Computed values

anatase TiO2 (I41/amd) doped with Ge on 6.25% of the Ti sites (1.8×10²¹ cm⁻³), periodically repeated neutral dopants, lattice constants fixed at the undoped r2SCAN values, no SOC
functional: LAK on r²SCAN geometries
remark: not checked against measurements
doping-induced valence band edge shift (aligned at the host cores): 0.020 eV
spectral weight retained by the valence band edge: 99 %
atom-projected weight of Ge at the valence band edge E_V: 0.0 %
energy shift of the bottom of the conduction band on doping, with the cores of the host atoms lined up: 0.071 eV
Bloch character retained by the conduction band edge: 89 %
germanium character of the conduction band edge: 0.0 %